DFT results

Within r2SCAN+rVV10, Cmcm ZrSi2(001) on P-3m1 SrMg2Sb2(10-11) (remark: this method failed a lab check: work of separation) is found to have an interfacial work of separation of 0.90 J/m^2. In3Ti on amorphous Al2O3 was studied in r2SCAN with HSE06 band edges (remark: a learned potential made the glass; doubtful), where its φBp equals 4.288 eV. Si in place of Ga at the interface of Au(001) on β-Ga2O3(100) (2.83×10¹⁴ per cm²) was studied in HSE06 (remark: a lone dopant may differ; an idealized interface; the same calculation in r2SCAN failed its lab check on Si and Ge), where its ΔE_seg (bulk β-Ga₂O₃ → interface) equals -0.59 eV. Within r2SCAN+rVV10, Rh(001) on TiO2(101) (rutile structure) is found to have an interfacial distance of 1.57 Å. Pt(111) on a Sn-ended CaSnO₃(010) substrate was studied in r2SCAN+rVV10 with HSE06 band edges, where its φBn equals 1.93 eV. Within HSE06 + SOC, a Ga₀.₈₁₂₅In₀.₁₈₇₅As/Ga₀.₄₃₇₅In₀.₅₆₂₅P heterostructure, (110) orientation, at the in-plane lattice constant of GaAs is found to have a CBM of Ga0.4375In0.5625P relative to Ga0.8125In0.1875As of 0.267 eV, a VBM of Ga0.8125In0.1875As relative to Ga0.4375In0.5625P of 0.527 eV, a theoretical energy gap of Ga0.8125In0.1875As of 1.057 eV and a theoretical energy gap of Ga0.4375In0.5625P of 1.851 eV. Within r2SCAN+rVV10 with HSE06 band edges, F-43m BN(110) on R-3m BaTiF6(10-10) is found to have a VBM of BN relative to BaTiF₆ of 4.31 eV and a CBM of BN relative to BaTiF₆ of 3.47 eV. Within r2SCAN+rVV10, Bi₂MoO₆(110) (Pca2₁) with an Al(100) (Fm3̄m) overlayer (remark: this method failed a lab check: work of separation) is found to have an interfacial work of separation of 1.72 J/m^2. BaWO₄(001) (I4₁/a) with a Ca(100) (Fm3̄m) overlayer was studied in r2SCAN+rVV10, where its minimum distance across the interface d_min equals 2.29 Å and its interface dipole Δ equals 0.40 eV. Within r2SCAN+rVV10, SnSe(100) (Pnma) with a MoO₂(010) (P2₁/c) overlayer is found to have a minimum distance across the interface d_min of 2.66 Å and an interface dipole Δ of 1.48 eV. F-43m CdTe(110) on R-3c GaBO3(10-11) was studied in r2SCAN+rVV10 with HSE06 band edges, where its VBM of CdTe relative to GaBO₃ equals 3.27 eV and its CBM of CdTe relative to GaBO₃ equals -1.75 eV. crystalline Nb₃TiC₄ on a-Al₂O₃, with 7 interfacial O atoms per nm² was studied in r2SCAN (remark: a learned potential made the glass; this method failed its lab check), where its effective work function (EWF) equals 4.721 eV. Within r2SCAN+rVV10, P4/mmm MnPd(110) on R-3m GaGeTe(0001) is found to have a minimum distance across the interface d_min of 2.70 Å and an interface dipole Δ of 0.13 eV. Within r2SCAN+rVV10, Ta(110) on a TiB(210) substrate is found to have an interfacial work of separation of 4.67 J/m^2, a work of adhesion Wad (at most 2γ_metal) of 4.67 J/m^2, a θc of 51 deg and an interfacial distance of 1.75 Å. Within r2SCAN+rVV10, MoN(101̄0) (P6₃mc) with a SrZrO₃(010) (Pnma) overlayer (remark: this method missed its lab check) is found to have a total (electronic + ionic) dielectric constant of the film's bulk phase along the interface normal of 36.0 and a bulk ε∞,zz of the film material (z along the film normal) of 4.25. Within HSE06 + SOC, a GaSb₀.₀₆₂₅As₀.₉₃₇₅/AlSb₀.₃₁₂₅P₀.₆₈₇₅ heterostructure, (001) orientation, at the in-plane lattice constant of GaAs is found to have a CBM of AlSb0.3125P0.6875 relative to GaSb0.0625As0.9375 of 0.003 eV, a VBM of GaSb0.0625As0.9375 relative to AlSb0.3125P0.6875 of 0.288 eV, a theoretical energy gap of GaSb0.0625As0.9375 of 1.133 eV and a theoretical energy gap of AlSb0.3125P0.6875 of 1.424 eV. Ga(010) on GaN(11−20) (wurtzite structure) was studied in r2SCAN+rVV10, where its interfacial distance equals 1.75 Å. an In₀.₄₃₇₅Al₀.₅₆₂₅As₀.₅₆₂₅Sb₀.₄₃₇₅/InSb₀.₁₈₇₅As₀.₈₁₂₅ heterostructure, (001) orientation, at the in-plane lattice constant of GaSb was studied in HSE06 + SOC, where its CBM of InSb0.1875As0.8125 relative to In0.4375Al0.5625As0.5625Sb0.4375 equals -0.840 eV, its VBM of In0.4375Al0.5625As0.5625Sb0.4375 relative to InSb0.1875As0.8125 equals -0.132 eV, its theoretical energy gap of In₀.₄₃₇₅Al₀.₅₆₂₅As₀.₅₆₂₅Sb₀.₄₃₇₅ equals 1.082 eV and its theoretical energy gap of InSb0.1875As0.8125 equals 0.111 eV. Within r2SCAN+rVV10, SiC₂N₄(100) (Pn3̄m) with a ZrGeO₄(001) (I4₁/a) overlayer is found to have an interfacial work of separation of 1.05 J/m^2, a minimum distance across the interface d_min of 1.69 Å and an interface dipole Δ of -1.36 eV. Ni(111) on a W₂C(101) substrate was studied in r2SCAN+rVV10, where its interfacial distance equals 1.64 Å. Within r2SCAN+rVV10, Fm-3m TbAs(100) on I41/amd ThCl4(001) is found to have a minimum distance across the interface d_min of 2.84 Å and an interface dipole Δ of -0.43 eV. Within a dielectric-dependent hybrid + SOC, a BaTiO₃/BaTi₀.₇₅Sn₀.₂₅O₃ heterostructure, (001) orientation, at the in-plane lattice constant of BaTiO₃ is found to have a VBM of BaTiO3 relative to BaTi0.75Sn0.25O3 of 0.429 eV, a theoretical energy gap of BaTiO₃ of 3.187 eV and a theoretical energy gap of BaTi0.75Sn0.25O3 of 3.503 eV. I4/mmm CsAuCl3(001) on Pnna GeAsSe(001) was studied in r2SCAN+rVV10 with HSE06 band edges, where its VBM of CsAuCl₃ relative to GeAsSe equals 0.78 eV and its CBM of CsAuCl₃ relative to GeAsSe equals -0.66 eV. Im-3m Li(110) on Pbcm CaNb2O4(010) was studied in r2SCAN+rVV10 (remark: this method failed a lab check: work of separation), where its interfacial work of separation equals 1.21 J/m^2.